formula & functional & remark & result \\
\hline
a-B₂Si₂O₇ on a GaN substrate & r2SCAN with hybrid band edges & a learned potential made the glass; this method failed a lab check: barrier for electrons & electron barrier 4.136 eV \\
PtCoO₂(0001) (R3̄m)/AlN(112̄0) (P6₃mc) stack & r2SCAN+rVV10 with HSE06 band edges & this method failed a lab check: a barrier's change between two metals on one substrate & electron barrier 3.94 eV; hole barrier 1.70 eV \\
Fe₃Si/c-BN(110) Schottky junction & r2SCAN with HSE06 band edges & this method failed its lab check & electron barrier 2.42 eV; hole barrier 3.36 eV \\
MgCu₂/GaAs(001) Schottky junction & r2SCAN with HSE06 band edges & this method failed its lab check & electron barrier 0.58 eV; hole barrier 0.64 eV \\
LaPb₃(100) (Pm3̄m)/InTaO₄(111̄) (P2/c) stack & r2SCAN+rVV10 with HSE06 band edges & this method failed a lab check: a barrier's change between two metals on one substrate & electron barrier 1.43 eV; hole barrier 3.92 eV \\
scheelite-structured BaWO₄(101) covered by Pt(111) & r2SCAN+rVV10 with HSE06 band edges & - & electron barrier 3.62 eV \\
NbIr₃/CdZnTe₂(001) Schottky junction & r2SCAN with HSE06 band edges & this method failed its lab check & electron barrier 0.77 eV; hole barrier 0.70 eV \\
P-3m1 Ta2C(10-10) on I-42d ZnSnSb2(101) & r2SCAN+rVV10 with HSE06 band edges & this method failed a lab check: a barrier's change between two metals on one substrate & electron barrier 0.33 eV; hole barrier 0.04 eV \\
monolayer PtSe2 on Re(10-10) & r2SCAN+rVV10 with HSE06 band edges & the sheet didn't stay whole; this method failed a lab check: a barrier's change between two contacts, against spectra & electron barrier 1.885 eV; hole barrier -0.144 eV \\
VB₂/Si(110) Schottky junction & r2SCAN with HSE06 band edges & this method failed its lab check & electron barrier 0.58 eV; hole barrier 0.54 eV \\
Zr₂Ni(110) (I4/mcm)/RuP₂(010) (Pnnm) stack & r2SCAN+rVV10 with HSE06 band edges & this method failed a lab check: a barrier's change between two metals on one substrate & electron barrier -0.02 eV; hole barrier 1.07 eV \\
MnAl(001) (P4/mmm)/RuTe₂(100) (Pa3̄) stack & r2SCAN+rVV10 with HSE06 band edges & this method failed a lab check: a barrier's change between two metals on one substrate & electron barrier -0.40 eV; hole barrier 1.10 eV \\
PtSi/Ga₂AsP(001) Schottky junction & r2SCAN with HSE06 band edges & this method failed a lab check: a barrier's change between two contacts on one III–V crystal; this method failed a lab check: a barrier's change between two nitrides or other such compounds on Si or Ge & electron barrier 1.17 eV; hole barrier 0.64 eV \\
NbB(010) (Cmcm)/PtS(101) (P4₂/mmc) stack & r2SCAN+rVV10 with HSE06 band edges & this method failed a lab check: a barrier's change between two metals on one substrate & electron barrier 0.95 eV; hole barrier 0.62 eV \\
1L MoS₂ supported on Ru(101̄0) & r2SCAN+rVV10 with HSE06 band edges & this method failed a lab check: a barrier's change between two contacts, against spectra & electron barrier 0.822 eV; hole barrier 1.256 eV \\
Zr on c-BN(001) & r2SCAN with HSE06 band edges & this method failed its lab check & electron barrier 3.33 eV; hole barrier 2.45 eV \\
VPd3 on CdS(10-10) & r2SCAN with HSE06 band edges & this method failed its lab check & electron barrier 0.24 eV; hole barrier 1.92 eV \\
1L α-In₂Se₃ (octahedral In down) supported on Mo(111) & r2SCAN+rVV10 with HSE06 band edges & the sheet didn't stay whole; this method failed a lab check: a barrier's change between two contacts, against spectra & electron barrier 0.116 eV; hole barrier 1.422 eV \\
Ca/Ga₂AsSb(110) Schottky junction & r2SCAN with HSE06 band edges & this method failed a lab check: a barrier's change between two contacts on one III–V crystal; this method failed a lab check: a barrier's change between two nitrides or other such compounds on Si or Ge & electron barrier 0.08 eV; hole barrier 0.33 eV \\
ZrSi₂(010) (Cmcm)/Sr₂GeSe₄(100) (Ama2) stack & r2SCAN+rVV10 with HSE06 band edges & this method failed a lab check: a barrier's change between two metals on one substrate & electron barrier 0.60 eV; hole barrier 2.03 eV \\
VPt3 on In2AsP(110) & r2SCAN with HSE06 band edges & this method failed its lab check & electron barrier 0.17 eV; hole barrier 0.58 eV \\
RuO₂/6H-SiC(0001) Schottky junction & r2SCAN with HSE06 band edges & this method failed its lab check & electron barrier 1.95 eV; hole barrier 0.96 eV \\
IrSn₂/ZnO(0001̄) Schottky junction & r2SCAN with HSE06 band edges & this method failed its lab check & electron barrier 0.82 eV; hole barrier 1.68 eV \\
Pm-3m PrCd(110) on Ia-3 Y2O3(110) & r2SCAN+rVV10 with HSE06 band edges & this method failed a lab check: a barrier's change between two metals on one substrate; 4f levels left out & electron barrier 1.12 eV; hole barrier 4.56 eV \\